Simulation summary

GaBBi$_2$ [P3m1] (+1.6% biaxial strain in the (0001) plane) was studied in PBEsol+D3(BJ), where its density of states N(E) averaged over approximately E$_F$ ± 0.2 eV equals 0.219 states/eV per atom.
hafnium nitride (HfN) [P6$_3$/mmc] (-3% biaxial strain in the (0001) plane, other dimensions held) was studied in PBE, where its density of states N(E) averaged over approximately E$_F$ ± 0.2 eV equals 0.268 states/eV per atom, its energy relative to the unstrained structure equals 47.38 meV per atom and its avg. in-plane stress (+ = tension) equals -22.71 GPa.
Within PBE+D2, Pd$_2$MnAs [Fm$\bar{3}$m] is found to have a density of states N(E) averaged over approximately E$_F$ ± 0.2 eV of 0.371 states/eV per atom, a mean Fermi speed of 5.663 10⁵ m/s, a DOS spin polarization near E$_F$ of 10.12 % and a maximum local spin moment of 3.886 μ_B.
titanium (Ti) [Im$\bar{3}$m] was studied in PBE, where its density of states N(E) averaged over approximately E$_F$ ± 0.2 eV equals 2.300 states/eV per atom and its mean Fermi speed equals 2.976 10⁵ m/s.
WC-type niobium nitride was studied in optB88-vdW, where its density of states N(E) averaged over approximately E$_F$ ± 0.2 eV equals 0.115 states/eV per atom.
Ta2CN [P3m1] (-2% biaxial strain in the (0001) plane) was studied in r2SCAN, where its density of states N(E) averaged over approximately E$_F$ ± 0.2 eV equals 0.521 states/eV per atom, its mean Fermi speed equals 3.812 10⁵ m/s, its energy relative to the unstrained structure equals 10.68 meV per atom and its avg. in-plane stress (+ = tension) equals -6.438 GPa.
Mo$_3$W$_5$ [P2] was studied in AM05, where its density of states N(E) averaged over approximately E$_F$ ± 0.2 eV equals 0.494 states/eV per atom.
Within revPBE+D3(BJ), indium antimonide (InSb) [Pmmn] (+1% biaxial strain in the (100) plane, other dimensions held) is found to have a density of states N(E) averaged over approximately E$_F$ ± 0.2 eV of 0.591 states/eV per atom, a mean Fermi speed of 8.163 10⁵ m/s, an energy relative to the unstrained structure of 2.135 meV per atom and an avg. in-plane stress (+ = tension) of 0.968 GPa.
AuNiBi2 [P-3m1] (on the lattice of PdNiBi2) was studied in PBE, where its density of states N(E) averaged over approximately E$_F$ ± 0.2 eV equals 0.424 states/eV per atom and its mean Fermi speed equals 6.871 10⁵ m/s.
CuNi [C2/m] was studied in PBE, where its density of states N(E) averaged over approximately E$_F$ ± 0.2 eV equals 1.079 states/eV per atom, its mean Fermi speed equals 2.367 10⁵ m/s, its DOS spin polarization near E$_F$ equals -39.88 % and its maximum local spin moment equals 0.195 μ_B.
A two-dimensional crystal of SnNbS$_4$ was studied in LDA, where its density of states N(E) averaged over approximately E$_F$ ± 0.2 eV equals 0.445 states/eV per atom.
1T-TiTe2 [P-3m1] was studied in LDA, where its density of states N(E) averaged over approximately E$_F$ ± 0.2 eV equals 0.479 states/eV per atom and its mean Fermi speed equals 4.615 10⁵ m/s.
Within PBEsol, Ba2LiOsO6 [Fm-3m] (+0.75% biaxial strain in the (111) plane) is found to have a density of states N(E) averaged over approximately E$_F$ ± 0.2 eV of 0.504 states/eV per atom.
CoRuSi$_4$ [P4/mmm] (at 4 GPa) was studied in PW91, where its density of states N(E) averaged over approximately E$_F$ ± 0.2 eV equals 0.420 states/eV per atom.
CsCl-type RuTi was studied in PBE, where its density of states N(E) averaged over approximately E$_F$ ± 0.2 eV equals 0.274 states/eV per atom and its mean Fermi speed equals 6.295 10⁵ m/s.
PtCoSi$_2$ [P2$_1$] (+1.5% biaxial strain in the (010) plane) was studied in PBE, where its density of states N(E) averaged over approximately E$_F$ ± 0.2 eV equals 0.399 states/eV per atom, its energy relative to the unstrained structure equals 2.447 meV per atom and its avg. in-plane stress (+ = tension) equals 1.868 GPa.
Within rVV10, CuOsCa2O6 [Fm-3m] (on the lattice of LiOsCa2O6) is found to have a density of states N(E) averaged over approximately E$_F$ ± 0.2 eV of 0.502 states/eV per atom, a DOS spin polarization near E$_F$ of 34.67 % and a maximum local spin moment of 0.811 μ_B.
A15 PtNb$_3$ was studied in PBE, where its density of states N(E) averaged over approximately E$_F$ ± 0.2 eV equals 1.247 states/eV per atom.
Within LDA, niobium phosphide (NbP) [Pnma] (on the lattice of WP) is found to have a density of states N(E) averaged over approximately E$_F$ ± 0.2 eV of 0.330 states/eV per atom.
Si2CGe [P3m1] was studied in r²SCAN+D3(BJ), where its density of states N(E) averaged over approximately E$_F$ ± 0.2 eV equals 0.181 states/eV per atom.
Within PBE, SnMoS$_4$ [P$\bar{3}$m1] is found to have a density of states N(E) averaged over approximately E$_F$ ± 0.2 eV of 0.239 states/eV per atom.
Within LDA, zirconium nitride (ZrN) [P6$_3$/mmc] (+0.75% shear strain between [11-20] and [0001]) is found to have a density of states N(E) averaged over approximately E$_F$ ± 0.2 eV of 0.272 states/eV per atom, an energy relative to the unstrained structure of 0.265 meV per atom and a shear stress τ of 0.999 GPa.
Within RPBE, Sn$_8$ZnNi [C222] (+1.5% biaxial strain in the (100) plane) is found to have a density of states N(E) averaged over approximately E$_F$ ± 0.2 eV of 0.490 states/eV per atom.
RuSi$_2$ [Fm$\bar{3}$m] was studied in LDA, where its density of states N(E) averaged over approximately E$_F$ ± 0.2 eV equals 0.760 states/eV per atom and its mean Fermi speed equals 5.570 10⁵ m/s.
Within PBE, MnReYbSb$_2$ [P3m1] (-1.5% uniaxial strain along [0001]) (remark: doubtful) is found to have a density of states N(E) averaged over approximately E$_F$ ± 0.2 eV of 0.532 states/eV per atom.
Within PBE, ZrCu [Cm] is found to have a density of states N(E) averaged over approximately E$_F$ ± 0.2 eV of 1.039 states/eV per atom.
Within WC, Nb$_3$Ta$_2$N$_5$ [R$\bar{3}$m] is found to have a density of states N(E) averaged over approximately E$_F$ ± 0.2 eV of 0.454 states/eV per atom.
SnFe$_2$PbO$_6$ [P4/mmm] was studied in PBE (remark: doubtful), where its density of states N(E) averaged over approximately E$_F$ ± 0.2 eV equals 0.360 states/eV per atom.
Within revPBE, B2 rhodium aluminide [Pm$\bar{3}$m] is found to have a density of states N(E) averaged over approximately E$_F$ ± 0.2 eV of 0.296 states/eV per atom and a mean Fermi speed of 5.437 10⁵ m/s.
Within PBE, delta-tungsten mononitride is found to have a density of states N(E) averaged over approximately E$_F$ ± 0.2 eV of 0.528 states/eV per atom and a mean Fermi speed of 6.923 10⁵ m/s.
Within rSCAN, PbSiGe$_2$ [P$\bar{4}$m2] (-1% biaxial strain in the (001) plane) is found to have a density of states N(E) averaged over approximately E$_F$ ± 0.2 eV of 0.062 states/eV per atom.
InSb$_2$AlN$_4$ [P$\bar{4}$m2] was studied in r2SCAN, where its density of states N(E) averaged over approximately E$_F$ ± 0.2 eV equals 0.324 states/eV per atom.